When the reaction O-H* + Hf(NMe2)4 → O-Hf(NMe2)3* + HNMe2 (Hf(NMe2)4 = tetrakis(dimethylamido)hafnium) at a full inhibitor layer of aniline (bound by aniline + OH* → C6H6N* + H2O; 3.6 per nm²) on model of the native oxide film on cobalt, wurtzite CoO(0001) with bridging OH at a surface density of 5.7 nm⁻² (1.40 nm² cell, gas at 10 Pa) is calculated with transition-state theory on HSE06-D3(BJ)//r²SCAN+rVV10 (remark: not checked against measurements; a product has no bond to the surface, and might desorb; a surface atom is drawn up, over an unknown barrier; with estimated vibrations), the log10 of the site-normalized net reaction rate in s⁻¹ at 150 °C, with competing channels neglected is -15.4, the log10 of the site-normalized net reaction rate in s⁻¹ at 250 °C, with competing channels neglected is -13.9 and the log10 of the site-normalized net reaction rate in s⁻¹ at 350 °C, with competing channels neglected is -12.9.
When the reaction Ru(tmm)(CO)3 → Ru(tmm)(CO)2* + CO (Ru(tmm)(CO)3 = tricarbonyl(trimethylenemethane)ruthenium) at a full inhibitor layer of aniline (bound by aniline + OH* → C6H6N* + H2O; 4.5 per nm²) on amorphous Al2O3 with 7.2 OH per nm² (1.11 nm² cell, gas at 10 Pa) is calculated with transition-state theory on rev-vdW-DF2//r²SCAN+rVV10 (remark: not checked against measurements; a surface atom is drawn up, over an unknown barrier; from a constrained structure, not a true saddle; one patch of a glass that a learned potential made; the final products' energy is unknown; the slab has a lower form; with estimated vibrations), the log10 of the site-normalized net reaction rate in s⁻¹ at 150 °C, with competing channels neglected is -74.6, the log10 of the site-normalized net reaction rate in s⁻¹ at 250 °C, with competing channels neglected is -60.4 and the log10 of the site-normalized net reaction rate in s⁻¹ at 350 °C, with competing channels neglected is -50.8.
When the reaction O-H* + HfCp(NMe2)3 → O-Hf(C5H5)(NMe2)2* + HNMe2 (HfCp(NMe2)3 = (cyclopentadienyl)tris(dimethylamido)hafnium) at a full inhibitor layer of trimethoxy(propyl)silane (bound by Si(nPr)(OMe)3 + H* → SiC5H13O2* + CH4O; 2.8 per nm²) on amorphous SiO2 with 4.1 OH per nm² (1.45 nm² cell, gas at 10 Pa) is calculated with transition-state theory on optB88-vdW//r²SCAN+rVV10 (remark: not checked against measurements; a higher saddle may lie on the way; a spectator ligand has slipped on or left its metal; no saddle was found; one patch of a glass that a learned potential made; the products lie above the transition state; the slab has a lower form; with estimated vibrations), the log10 of the site-normalized net reaction rate in s⁻¹ at 150 °C, with competing channels neglected is -31.5, the log10 of the site-normalized net reaction rate in s⁻¹ at 250 °C, with competing channels neglected is -26.3 and the log10 of the site-normalized net reaction rate in s⁻¹ at 350 °C, with competing channels neglected is -22.7.
We ran transition-state theory on r²SCAN+rVV10 on the reaction [C4H7O]* + Mo(NtBu)2(NMe2)2 → NMe2* + [C4H7O]Mo(NtBu)2(NMe2)* (Mo(NtBu)2(NMe2)2 = bis(tert-butylimido)bis(dimethylamido)molybdenum) at a full inhibitor layer of butanal (bound by butanal → C4H7O* + ½ H2; 5.6 per nm²), less one molecule per cell, on pristine TiN(100) (1.78 nm² cell, gas at 10 Pa) (remark: not checked against measurements; a product has no bond to the surface, and might desorb; an unconfirmed saddle; other bonds change too; with estimated vibrations) and found that its log10 of the site-normalized net reaction rate in s⁻¹ at 150 °C, with competing channels neglected is -22.4, its log10 of the site-normalized net reaction rate in s⁻¹ at 250 °C, with competing channels neglected is -19.5 and its log10 of the site-normalized net reaction rate in s⁻¹ at 350 °C, with competing channels neglected is -17.8.
When the reaction SiMe2(nBu)(NMe2) → SiMe2(nBu)* + NMe2* (SiMe2(nBu)(NMe2) = butyl(dimethylamino)dimethylsilane) on bare Cu(111) (1.48 nm² cell, gas at 10 Pa) is calculated with transition-state theory on optB88-vdW//r²SCAN+rVV10 (remark: r2SCAN+rVV10 missed its lab check on sticking probabilities; the product can fall back, so it assumes a further step that takes 1 s; with estimated vibrations), the log10 of the site-normalized net reaction rate in s⁻¹ at 150 °C, with competing channels neglected is -11.8, the log10 of the site-normalized net reaction rate in s⁻¹ at 250 °C, with competing channels neglected is -12.2, the log10 of the site-normalized net reaction rate in s⁻¹ at 350 °C, with competing channels neglected is -12.8 and the log10 of the site-normalized net reaction rate in s⁻¹ at 450 °C, with competing channels neglected is -13.3.
We ran transition-state theory on ωB97M-V//r²SCAN+rVV10 on the reaction C4H9S* → C4H8 + S* + H* at a full inhibitor layer of butanethiol (bound by BuSH + OH* → C4H9S* + H2O; 2.7 per nm²) on amorphous TiO2 with 4.1 OH per nm² (1.46 nm² cell) (remark: r2SCAN+rVV10 missed its lab check on layers' densities and losses; one patch of a glass that a learned potential made; other bonds change too; the loss may only thin the layer; with estimated vibrations) and found that its log10 of the site-normalized net reaction rate in s⁻¹ at 150 °C, with competing channels neglected is -16.1, its log10 of the site-normalized net reaction rate in s⁻¹ at 250 °C, with competing channels neglected is -10.6, its log10 of the site-normalized net reaction rate in s⁻¹ at 350 °C, with competing channels neglected is -6.8 and its log10 of the site-normalized net reaction rate in s⁻¹ at 450 °C, with competing channels neglected is -4.1.
We ran transition-state theory on ωB97M-V//r²SCAN+rVV10 on the reaction O-H* + HfCp2Cl2 → O-Hf(C5H5)2Cl* + HCl (HfCp2Cl2 = dichlorobis(cyclopentadienyl)hafnium) at a full inhibitor layer of butanethiol (bound by BuSH + OH* → C4H9S* + H2O; 3.3 per nm²) on amorphous HfO2 surface with an OH density of 6.7 nm⁻² (1.19 nm² cell, gas at 10 Pa) (remark: not checked against measurements; a surface atom is drawn up, over an unknown barrier; from a constrained structure, not a true saddle; one patch of a glass that a learned potential made; the products lie above the transition state; the top may be a constrained point on the way into the layer; with estimated vibrations) and found that its log10 of the site-normalized net reaction rate in s⁻¹ at 150 °C, with competing channels neglected is -12.4, its log10 of the site-normalized net reaction rate in s⁻¹ at 250 °C, with competing channels neglected is -9.9 and its log10 of the site-normalized net reaction rate in s⁻¹ at 350 °C, with competing channels neglected is -8.5.
We ran transition-state theory on optB88-vdW//r²SCAN+rVV10 on the reaction MoO2Cl2 → MoO2Cl* + Cl* at a full inhibitor layer of C6H6 (bound by C6H6 → C6H5* + ½ H2; 2.6 per nm²), less one molecule per cell, on bare Mo(110) (1.54 nm² cell, gas at 10 Pa) (remark: not checked against measurements; the product can fall back, so it assumes a further step that takes 1 s; with estimated vibrations) and found that its log10 of the site-normalized net reaction rate in s⁻¹ at 250 °C, with competing channels neglected is -1.2, its log10 of the site-normalized net reaction rate in s⁻¹ at 400 °C, with competing channels neglected is -0.9 and its log10 of the site-normalized net reaction rate in s⁻¹ at 550 °C, with competing channels neglected is -0.7.
When the reaction HfCl4 → HfCl3* + Cl* at a full inhibitor layer of (dimethylamino)dimethyl(octyl)silane (bound by SiMe2(nOct)(NMe2) → SiC11H26N* + CH3*; 1.3 per nm²), less one molecule per cell, on bare W(110) (1.48 nm² cell, gas at 10 Pa) is calculated with transition-state theory on r²SCAN+rVV10 (remark: not checked against measurements; the product can fall back, so it assumes a further step that takes 1 s; with estimated vibrations), the log10 of the site-normalized net reaction rate in s⁻¹ at 150 °C, with competing channels neglected is 3.0, the log10 of the site-normalized net reaction rate in s⁻¹ at 250 °C, with competing channels neglected is 2.6 and the log10 of the site-normalized net reaction rate in s⁻¹ at 350 °C, with competing channels neglected is 2.2.
When the reaction Ru(EtCp)2 → C14H17Ru* + H* (by C-H scission, and then H2O leaves to the gas; Ru(EtCp)2 = bis(ethylcyclopentadienyl)ruthenium) at a full inhibitor layer of acetic acid (bound by AcOH + OH* → C2H3O2* + H2O; 5.6 per nm²), less one molecule per cell, on model native oxide of Cu: Cu2O(100), bridging OH coverage 5.6 per nm² (1.43 nm² cell, gas at 10 Pa) is calculated with transition-state theory on HSE06-D3(BJ)//r²SCAN+rVV10 (remark: not checked against measurements; with estimated vibrations), the log10 of the site-normalized net reaction rate in s⁻¹ at 150 °C, with competing channels neglected is -17.6, the log10 of the site-normalized net reaction rate in s⁻¹ at 250 °C, with competing channels neglected is -14.5 and the log10 of the site-normalized net reaction rate in s⁻¹ at 350 °C, with competing channels neglected is -12.4.
We ran transition-state theory on r²SCAN+rVV10 on the reaction Hf(OtBu)4 → C16H35HfO4* + H* (by C-H scission; Hf(OtBu)4 = tetrakis(tert-butoxo)hafnium) at a full inhibitor layer of acetic acid (bound by AcOH → C2H3O2* + ½ H2; 7.6 per nm²) on clean (0001) facet of Ru (1.57 nm² cell, gas at 10 Pa) (remark: not checked against measurements; from a constrained structure, not a true saddle; the final products' energy is unknown; the inhibitors move aside, over an unknown barrier; with estimated vibrations) and found that its log10 of the site-normalized net reaction rate in s⁻¹ at 150 °C, with competing channels neglected is -49.3, its log10 of the site-normalized net reaction rate in s⁻¹ at 250 °C, with competing channels neglected is -41.0 and its log10 of the site-normalized net reaction rate in s⁻¹ at 350 °C, with competing channels neglected is -35.3.
When the reaction [C11H19O2]* + Mo(CO)6 → [C11H19O2]Mo(CO)5* + CO at a full inhibitor layer of 2,2,6,6-tetramethyl-3,5-heptanedione (enol) (bound by Hthd + NH2* → C11H19O2* + NH3; 1.7 per nm²) on amorphous Si3N4 film surface with NH2 and NH site densities of 4.3 and 4.3 nm⁻², respectively (1.16 nm² cell, gas at 10 Pa) is calculated with transition-state theory on r²SCAN+rVV10 (remark: not checked against measurements; its edge-sharing tetrahedra may be unusually reactive; one patch of a glass that a learned potential made; the slab has a lower form; with estimated vibrations), the log10 of the site-normalized net reaction rate in s⁻¹ at 150 °C, with competing channels neglected is -19.9, the log10 of the site-normalized net reaction rate in s⁻¹ at 250 °C, with competing channels neglected is -16.1 and the log10 of the site-normalized net reaction rate in s⁻¹ at 350 °C, with competing channels neglected is -13.6.
When the reaction Hacac → C5H7O2* + H* (by C-H scission, with further changes of bonds; Hacac = acetylacetone (enol)) on clean (111) facet of Pt (1.07 nm² cell, gas at 10 Pa) is calculated with transition-state theory on r²SCAN+rVV10 (remark: this method missed its lab check on sticking probabilities; assumes that the H is carried off; its electronic state is in doubt; other bonds change too; with estimated vibrations), the log10 of the site-normalized net reaction rate in s⁻¹ at 150 °C, with competing channels neglected is 4.4, the log10 of the site-normalized net reaction rate in s⁻¹ at 250 °C, with competing channels neglected is 4.4, the log10 of the site-normalized net reaction rate in s⁻¹ at 350 °C, with competing channels neglected is 4.3 and the log10 of the site-normalized net reaction rate in s⁻¹ at 450 °C, with competing channels neglected is 4.0.
When the reaction O-H* + Ru(tmm)(CO)3 → O-Ru(CO)3(tmm·H)* (Ru(tmm)(CO)3 = tricarbonyl(trimethylenemethane)ruthenium) on amorphous InGaZnO4 surface with an OH density of 6.9 nm⁻² (1.16 nm² cell, gas at 10 Pa) is calculated with transition-state theory on rev-vdW-DF2//r²SCAN+rVV10 (remark: this method missed its lab check on sticking probabilities; a lower path may exist; one patch of a glass that a learned potential made; the product can fall back, so it assumes a further step that takes 1 s; the saddle may be that of another motion; the slab has a lower form), the log10 of the site-normalized net reaction rate in s⁻¹ at 150 °C, with competing channels neglected is -8.1, the log10 of the site-normalized net reaction rate in s⁻¹ at 250 °C, with competing channels neglected is -9.2, the log10 of the site-normalized net reaction rate in s⁻¹ at 350 °C, with competing channels neglected is -9.9 and the log10 of the site-normalized net reaction rate in s⁻¹ at 450 °C, with competing channels neglected is -10.4.